First-principles data

hBN with C on B(0,0) N(1,1) and O on N(2,0) and Be on B(2,1) by ΔSCF with r²SCAN → excitation energy of the triplet state 1.16 eV